formula & space group & system & method & volume [Å³/atom] \\
\hline
CdZnSe2 & P-4m2, No. 115 & - & MACE-MPA-0 (machine-learned potential) & 26.8 \\
Y2Ir2MgAl & Pmma, No. 51 & (1+1) SL & DFT-PBEsol & 18.6 \\